Calculated properties

[PBEsol] a single Pd adatom on W(110), with half a layer of O in threefold hollows (2×1), unreacted with the surface (remark: the same calculation in r2SCAN+rVV10 missed its lab check): E_bind vs. free atom (> 0 if bound) = 4.20 eV